DFT results

HfVGe in No. 129
functional: r²SCAN+rVV10
remark: the magnetic order is undecided
largest local moment: 0.60 μB
saturation magnetization: 0.00 T
spin polarization ratio at the Fermi energy (absolute value): 0.00 %
ferromagnetic stabilization energy relative to the lowest competing magnetic order: -2 meV per magnetic atom

LiLa2MoO6 in P21/c
functional: HSE06
theoretical minimum direct band gap: 1.64 eV
ρ<sub>calc</sub>: 6.29 g/cm3
energy relative to the most stable decomposition products: 28 meV/atom